Within PET-MAD-S 1.6+D3(BJ) (machine-learned potential), ordered Al0.5In0.5SiS3 (Cm) (remark: doubtful: the cell and its end members may not have kept one structure) is found to have an E_mix (ref. InSiS3 and AlSiS3, both C2/m) of -8.301 meV/atom.